Simulation summary

Crystal & Symmetry & Theory & V/N [Å³/atom] \\
\hline
orthorhombic InGaSnCl$_{6}$ & Pna2$_{1}$ & HSEsol & 34.3 \\
monoclinic Tl$_{2}$HgTe$_{2}$ & P2$_{1}$/c & r²SCAN+rVV10 & 35.4 \\